First-principles data

HSE06 predicts that Al_Si near the interface of the Si3N4-capped polar faces of Al0.25Ga0.75N (1.7 Å into the amorphous Si3N4 from interface 1, the metal face, (0001), of Al0.25Ga0.75N against Si3N4, at a site bonded to 4 N) (remark: one site in one model; this method missed its lab check) has a (0/-1) charge transition level above the VBM of Al0.25Ga0.75N of 1.15 eV, a distance below the Al0.25Ga0.75N CBM of the Fermi level at which charge states 0 and -1 have equal formation energy of 2.57 eV, a 0/-1 trap level above the valence band edge of amorphous Si3N4 of 0.48 eV and a depth of the (0/-1) defect level below the conduction band edge of amorphous Si3N4 of 3.96 eV.
r2SCAN gives Al_Si near the interface of the SiO2-capped polar faces of Al0.25Ga0.75N (5.7 Å into the amorphous SiO2 from interface 2, the N face, (000-1), of Al0.25Ga0.75N against SiO2, at a site bonded to 4 O) (remark: one site in one model; a metastable level in HSE06; includes a wider rearrangement of the stack; involves a charge at which the stack's own anions bond to each other; not converged with the cell's size; the same calculation in HSE06 missed its lab check) a (+2/+1) charge transition level above the VBM of Al0.25Ga0.75N of 0.15 eV.